Calculated properties

C12H15BrN2O2 in P21/m / r2SCAN+rVV10 / elastic constant (C46) -0.4 GPa
Ba-La-Mg-Pt compound BaLaMg4Pt2 in Amm2 / DFT (r2SCAN) / elastic constant (C44) 25.8 GPa / elastic constant (C55) 26.1 GPa / elastic constant (C66) 42.5 GPa
Bi2FeCrO6 in R3 / r2SCAN+U / elastic constant (C11) 248 GPa / elastic constant (C12) 130 GPa / elastic constant (C13) 63.0 GPa / elastic constant (C33) 167 GPa / elastic constant (C44) 55.5 GPa / elastic constant (C14) 16.2 GPa
thionyl dichloride (SOCl2) in P21/c / r2SCAN+rVV10 / elastic constant (C11) 18.8 GPa / elastic constant (C12) 6.3 GPa / elastic constant (C13) 3.1 GPa / elastic constant (C22) 20.1 GPa / elastic constant (C23) 5.4 GPa / elastic constant (C33) 18.4 GPa
iron oxyfluoride (FeOF) in P42/m / r2SCAN+U / elastic constant (C11) 272 GPa / elastic constant (C12) 31.9 GPa / elastic constant (C13) 109 GPa / elastic constant (C33) 297 GPa / elastic constant (C44) 65.3 GPa / elastic constant (C66) 33.6 GPa
CaBO2(OH) in P21/c / DFT (r2SCAN) / elastic constant (C44) 56.4 GPa / elastic constant (C55) 37.7 GPa / elastic constant (C66) 29.4 GPa / elastic constant (C15) 2.2 GPa / elastic constant (C25) 0.1 GPa / elastic constant (C35) 33.6 GPa
Mg-Pd-Ga compound Mg2Pd4Ga3 in C2/m / DFT (r2SCAN) / elastic constant (C46) 16.6 GPa
Cs4Ga2Se5 in P-1 / r2SCAN+rVV10 / elastic constant (C11) 16.7 GPa / elastic constant (C12) 15.4 GPa / elastic constant (C13) 10.8 GPa / elastic constant (C22) 31.6 GPa / elastic constant (C23) 15.9 GPa / elastic constant (C33) 29.0 GPa
niobium ruthenium silicide (NbRu5Si4) in P4/mmm / DFT (r2SCAN) / elastic constant (C11) 502 GPa / elastic constant (C12) 144 GPa / elastic constant (C13) 172 GPa / elastic constant (C33) 449 GPa / elastic constant (C44) 68.8 GPa / elastic constant (C66) 74.1 GPa
Sr-Ca-Sn compound SrCaSn2 in Pmc21 / DFT (r2SCAN) / elastic constant (C11) 80.7 GPa / elastic constant (C12) 21.5 GPa / elastic constant (C13) 23.4 GPa / elastic constant (C22) 64.1 GPa / elastic constant (C23) 23.5 GPa / elastic constant (C33) 59.6 GPa
Y-Pt-Ga compound YPt2Ga2 in P4/nmm / DFT (r2SCAN) / elastic constant (C11) 155 GPa / elastic constant (C12) 144 GPa / elastic constant (C13) 126 GPa / elastic constant (C33) 193 GPa / elastic constant (C44) 48.8 GPa / elastic constant (C66) 51.9 GPa
cesium platinum selenide (CsPt2Se3) in R-3m / r2SCAN+rVV10 / elastic constant (C11) 82.0 GPa / elastic constant (C12) 29.3 GPa / elastic constant (C13) 18.0 GPa / elastic constant (C33) 33.3 GPa / elastic constant (C44) 10.3 GPa / elastic constant (C14) -2.5 GPa
C6H12N2O6P2Zn2 in P21/c / r2SCAN+rVV10 (remark: elastically unstable) / elastic constant (C11) 24.5 GPa / elastic constant (C12) 14.9 GPa / elastic constant (C13) 21.3 GPa / elastic constant (C22) 57.6 GPa / elastic constant (C23) 19.4 GPa / elastic constant (C33) 62.0 GPa
copper indium germanide (Cu6InGe) in Pmm2 / DFT (r2SCAN) / elastic constant (C44) 45.6 GPa / elastic constant (C55) 47.8 GPa / elastic constant (C66) 55.2 GPa
CoPdPt2O6 in Cmmm / r2SCAN+U / elastic constant (C44) 31.7 GPa / elastic constant (C55) 69.8 GPa / elastic constant (C66) 111 GPa
Sr2Sn2AsP in P4mm / r2SCAN+rVV10 / elastic constant (C11) 73.6 GPa / elastic constant (C12) 49.9 GPa / elastic constant (C13) 10.9 GPa / elastic constant (C33) 117 GPa / elastic constant (C44) 18.7 GPa / elastic constant (C66) 47.4 GPa
CoAl3 in Pnma / DFT (r2SCAN) / elastic constant (C44) 69.9 GPa / elastic constant (C55) 68.5 GPa / elastic constant (C66) 78.9 GPa
magnesium iron rhodium carbide (MgFeRh2C) in P4/mmm / DFT (r2SCAN) / elastic constant (C11) 368 GPa / elastic constant (C12) 131 GPa / elastic constant (C13) 106 GPa / elastic constant (C33) 297 GPa / elastic constant (C44) 58.6 GPa / elastic constant (C66) 97.0 GPa
zirconium nitride (Zr6N5) in C2/m / DFT (r2SCAN) / elastic constant (C11) 384 GPa / elastic constant (C12) 141 GPa / elastic constant (C13) 154 GPa / elastic constant (C22) 385 GPa / elastic constant (C23) 151 GPa / elastic constant (C33) 377 GPa
magnesium copper silicide (MgCu4Si2) in R-3m / DFT (r2SCAN) / elastic constant (C11) 238 GPa / elastic constant (C12) 87.8 GPa / elastic constant (C13) 50.4 GPa / elastic constant (C33) 127 GPa / elastic constant (C44) 15.1 GPa / elastic constant (C14) -9.3 GPa
calcium palladium telluride (CaPdTe) in P63mc / DFT (r2SCAN) / elastic constant (C11) 127 GPa / elastic constant (C12) 90.2 GPa / elastic constant (C13) 23.7 GPa / elastic constant (C33) 63.0 GPa / elastic constant (C44) 19.7 GPa
Hf2MnCo6 in Fmmm / DFT (r2SCAN) / elastic constant (C44) 86.2 GPa / elastic constant (C55) 60.7 GPa / elastic constant (C66) 93.6 GPa
bismuth tantalum oxide (BiTa3O9) in P21/m / DFT (r2SCAN) / elastic constant (C11) 248 GPa / elastic constant (C12) 40.9 GPa / elastic constant (C13) 105 GPa / elastic constant (C22) 317 GPa / elastic constant (C23) 19.3 GPa / elastic constant (C33) 203 GPa
Sc-Zr-Al compound Sc2ZrAl2 in Cmcm / DFT (r2SCAN) / elastic constant (C44) 41.5 GPa / elastic constant (C55) 93.6 GPa / elastic constant (C66) 74.1 GPa
yttrium disilicide (YSi2) in C2/m / DFT (r2SCAN) / elastic constant (C46) 2.7 GPa
Zr4ON3 in Cmmm / DFT (r2SCAN) / elastic constant (C11) 403 GPa / elastic constant (C12) 111 GPa / elastic constant (C13) 206 GPa / elastic constant (C22) 491 GPa / elastic constant (C23) 113 GPa / elastic constant (C33) 409 GPa
barium gallium fluoride (Ba2GaF8) in P-1 / DFT (r2SCAN) / elastic constant (C44) 30.6 GPa / elastic constant (C55) 34.5 GPa / elastic constant (C66) 25.0 GPa / elastic constant (C14) -3.5 GPa / elastic constant (C15) 3.0 GPa / elastic constant (C16) -8.0 GPa
gold germanide (AuGe2) in Pnnm / DFT (r2SCAN) / elastic constant (C44) 23.3 GPa / elastic constant (C55) 63.3 GPa / elastic constant (C66) 52.9 GPa
HgC4N2H4Br2 in C2/m / r2SCAN+rVV10 / elastic constant (C11) 29.5 GPa / elastic constant (C12) 7.0 GPa / elastic constant (C13) 14.4 GPa / elastic constant (C22) 49.4 GPa / elastic constant (C23) 9.1 GPa / elastic constant (C33) 32.1 GPa
MnGa2Te3S in P1 / r2SCAN+rVV10 / elastic constant (C45) -0.5 GPa / elastic constant (C46) -0.4 GPa / elastic constant (C56) 1.2 GPa
CsMoF7 in Pa-3 / DFT (r2SCAN) / elastic constant (C11) 21.3 GPa / elastic constant (C12) 13.3 GPa / elastic constant (C44) 9.6 GPa
C6H4CsNO3 in P21/c / r2SCAN+rVV10 / elastic constant (C11) 55.1 GPa / elastic constant (C12) 18.3 GPa / elastic constant (C13) 13.9 GPa / elastic constant (C22) 32.6 GPa / elastic constant (C23) 13.7 GPa / elastic constant (C33) 18.4 GPa